crystal  system  functional  remark  Eem for hole capture at q = -3 (vertical, if radiative) [eV]
m-HfO2  Mo substituting for Hf (Mo_Hf), total spin moment of 2 μB in the -2 charge state and 1 μB in the -3 charge state  HISS  one charge is never the lowest (negative U); one charge would lose its carrier to a band; the host also self-traps holes; such values missed their lab check  5.07